HSE predicts that cobalt on the ruthenium site (CoRu) in a sheet of ruthenium triiodide (1-in-8 replacement) (remark: doubtful: the cell isn't fully relaxed) has a computed widest DOS gap near the Fermi level EF of 1.356 eV, a computed energy gap between occupied and unoccupied states of 1.356 eV, a net spin magnetization integrated over the cell of 5 μB and a highest spin moment of any atom of 0.841 μB.
DFT-LDA gives oxygen on the nitrogen site (ON) (next to 2 Hf and 4 Ti) in Ti₃HfC₂N₂ (space group Pmmm) (doped with 25% oxygen) a DOS within ~0.4 eV of EF of 0.291 states/eV per atom.
GGA-PBEsol gives PtZr₂Ge₂ (space group C2/m) a Debye temperature ΘD from the average sound velocity of 335.4 K.
r²SCAN gives lead on the titanium site (PbTi) in D019 trititanium aluminide (doped with 5.56% lead) a unit cell dimension a of 5.817 Å, a length of lattice vector c of 4.655 Å, a doped-site bond distance d_avg, averaged over the 12 nearest neighbours of 2.939 Å and a ΔV_atom/V_atom of 1.885 %.
r²SCAN gives nitrogen on the carbon site (NC) (site 3 of 4) in Nb₃Ti₃Hf₂C₄ (space group P3m1) (1-in-16 replacement) an energy of substitution of -1.44 eV.
r²SCAN predicts that nickel on the cobalt site (NiCo) (6-fold site) in Co₇Zr₄Ge₆ (space group Im-3m) (1-in-14 replacement) has a DOS within ~0.4 eV of EF of 0.549 states/eV per atom.
MS0 gives Al₅Nb₁₂SiC₆ (space group P-62m) a computed band gap of 0.00 eV.
HSEsol gives the (110) surface of Nb2VMo (space group F-43m) (8.9 Å film) (remark: doubtful: it includes the strain energy of another functional's geometry) a surface energy of 2.65 J/m2.
PET-OMAD-S (machine-learned potential) gives Zn₂AuZr (space group Fm-3m) a bulk modulus B of 128 GPa.
HISS predicts that a HgCd₂Se₂Te(010) slab (space group Cm) (t_film = 6.6 Å) has an ionization potential (IP) of 6.13 eV.
HSE gives Pb substituting for Ga (site 2 of 2) in Ga4Al3P7 (space group Imm2) (1 in 8) a computed widest DOS gap near the Fermi level EF of 1.210 eV and a computed energy gap between occupied and unoccupied states of 0.000 eV.
GGA-PBEsol predicts that Ir substituting for Co (site 1 of 4) in Fe8Co7Ni (space group Fmmm) (1 in 14) has a DOS within ~0.4 eV of EF of 0.954 states/eV per atom, a spin polarization near the Fermi level of -63.37 %, a net spin magnetization integrated over the cell of 68.47 μB and a highest spin moment of any atom of 2.767 μB.
HSE gives antimony on the tellurium site (SbTe) (next to 2 Cd and 2 Mg) in ordered Mg₀.₇₅Cd₀.₂₅Te (space group P-4m2) (1-in-16 replacement) (remark: doubtful: it includes the strain energy of another functional's geometry) an energy of substitution of 2.36 eV.
DFT-LDA gives a PdTiZr(101) slab (space group P4/mmm) (t_film = 12.2 Å) a DOS within ~0.2 eV of EF of 1.019 states/eV per atom.
TPSSh predicts that Sb₄Te₃ (space group R-3m) (remark: doubtful) has a computed widest DOS gap near the Fermi level EF of 0.330 eV and a computed energy gap between occupied and unoccupied states of 0.330 eV.
mBEEF predicts that a SnAuYCa(110) slab (space group F-43m) (t_film = 7.8 Å) (remark: doubtful: it includes the strain energy of another functional's geometry) has a surface energy of 0.70 J/m2.